First-principles data

Q: What does PBE0-D3(BJ) give for the gas-phase reaction NbF5(OMe2) → NbF5 + Me2O?
A: The Nb-L bond length in the reactant (L = leaving ligand, bound through O) is 2.263 Å, the total Wiberg-Mayer bond order to the leaving ligand is 0.28, the relaxed stretching force constant of the bond being broken is 90 N/m, the Bader fragment charge of the leaving ligand before dissociation is 0.10 e and the electronic dissociation energy to unrelaxed fragments is 131 kJ mol⁻¹.

Task: estimate the PBE0-D3(BJ) result for the gas-phase reaction NbCl4(OH) → NbCl4 + OH.
Answer: Nb-L bond length in the reactant (L = leaving ligand, bound through O) 1.861 Å, total Wiberg-Mayer bond order to the leaving ligand 1.09, relaxed stretching force constant of the bond being broken 361 N/m, Bader fragment charge of the leaving ligand before dissociation -0.48 e and electronic dissociation energy to unrelaxed fragments 441 kJ mol⁻¹

Task: estimate the PBE0-D3(BJ) result for the gas-phase reaction Nb(NtBu)(OtBu)3 → Nb(NtBu)(OtBu)2 + OtBu.
Answer: Nb-L bond length in the reactant (L = leaving ligand, bound through O) 1.895 Å, total Wiberg-Mayer bond order to the leaving ligand 0.91, relaxed stretching force constant of the bond being broken 361 N/m, Bader fragment charge of the leaving ligand before dissociation -0.60 e and electronic dissociation energy to unrelaxed fragments 477 kJ mol⁻¹